First-principles data

Within harmonic transition-state theory on rev-vdW-DF2, the reaction MoOF4* → MoF4* + O* on Mo(110) precovered with 10.7 CO per nm² (1.12 nm² cell) (remark: this method missed its lab check on clean surfaces' barriers; a ligand has nearly left the adsorbed molecule; the barrier may be far too high, as the path may not begin at the reactant's lowest pose; the saddle has no imaginary mode on a rigid slab; may be too fast, as any rise to the separated fragments isn't counted) is found to have a log10 of the forward rate constant in s⁻¹ (200 °C) of 5.9, a log10 of the forward rate constant in s⁻¹ (300 °C) of 7.0 and a log10 of the forward rate constant in s⁻¹ (400 °C) of 7.9.
Within harmonic transition-state theory on optB88-vdW//rev-vdW-DF2, the reaction Ru(chd)(CO)3* → Ru(cyclo[CH2CHCHCHCHCH])(CO)3* + H* on Ru(10-15) (chd: 1,3-cyclohexadiene) (remark: the same calculation in rev-vdW-DF2 missed its lab check on barriers; the barrier may be far too high, as the path may not begin at the reactant's lowest pose; it probably has a faster way to split) is found to have a log10 of the forward rate constant in s⁻¹ (200 °C) of -0.5, a log10 of the forward rate constant in s⁻¹ (300 °C) of 1.7 and a log10 of the forward rate constant in s⁻¹ (400 °C) of 3.3.
Within harmonic transition-state theory on optB88-vdW//rev-vdW-DF2, the bond scission of adsorbed CHC(O)CHC(O)O that gives CC(O)CHC(O)O* and H* on rhodium (100) (remark: the same calculation in rev-vdW-DF2 missed its lab check on barriers) is found to have a log10 of the forward rate constant in s⁻¹ (200 °C) of 6.7, a log10 of the forward rate constant in s⁻¹ (300 °C) of 7.9, a log10 of the forward rate constant in s⁻¹ (400 °C) of 8.7 and a log10 of the backward rate constant in s⁻¹ (300 °C, per site at unit coverages) of 6.1.
the reaction Ir(hfac)(CO)2* → Ir(CO)2* + hfac* on Ir(111) precovered with 4.3 C2H5 per nm² (1.61 nm² cell, hfac: hexafluoroacetylacetonate) was studied in harmonic transition-state theory on RPBE//rev-vdW-DF2 (remark: the barrier may be too high, as the path starts above the reactants' lowest state; may be too fast, as any rise to the separated fragments isn't counted; the reactant is unbound in this method, so this means little), where its log10 of the forward rate constant in s⁻¹ (200 °C) equals -19.5, its log10 of the forward rate constant in s⁻¹ (300 °C) equals -14.0 and its log10 of the forward rate constant in s⁻¹ (400 °C) equals -10.1.
Within harmonic transition-state theory on r²SCAN+rVV10//rev-vdW-DF2, RuCl2(CO)3* + AlCl2* -> RuCl(CO)3* + AlCl3* on Al/Ru-terminated RuAl (110) (remark: the same calculation in rev-vdW-DF2 missed its lab check on barriers; the saddle has no imaginary mode on a rigid slab; the slab's lower magnetic state isn't used) is found to have a log10 of the forward rate constant in s⁻¹ (200 °C, per site at unit coverages) of 7.8, a log10 of the forward rate constant in s⁻¹ (300 °C, per site at unit coverages) of 8.7, a log10 of the forward rate constant in s⁻¹ (400 °C, per site at unit coverages) of 9.2 and a log10 of the backward rate constant in s⁻¹ (300 °C, per site at unit coverages) of 1.6.
Within harmonic transition-state theory on rev-vdW-DF2, the reaction Al(EtCp)Cl* → AlCl* + (EtCp)* on Al-terminated NiAl(100) (remark: this method missed its lab check on barriers; an adsorbate's ring lies on the surface, and has nearly left its metal; the barrier may be far too high, as the path may not begin at the reactant's lowest pose; no saddle, as the path falls straight to the products) is found to have a log10 of the forward rate constant in s⁻¹ (200 °C) of 8.2, a log10 of the forward rate constant in s⁻¹ (300 °C) of 9.4 and a log10 of the forward rate constant in s⁻¹ (400 °C) of 10.2.